{"formula": "LiPt7(211)", "sg": "Fm-3m", "xc": "r²SCAN", "surface formation energy [J m⁻²]": 1.94}
{"formula": "Sr2ZnN2", "sg": "I4/mmm", "xc": "r²SCAN", "magnetic moment per atom [Bohr magnetons per atom]": 0.00}
{"formula": "Ba2NCl", "sg": "R-3m", "xc": "r²SCAN+rVV10", "heat of formation [eV/atom]": -1.66}
{"formula": "Ir24O47", "sg": "Amm2", "case": "NM calculation", "xc": "r²SCAN", "volume per atom [Å3/atom]": 10.7}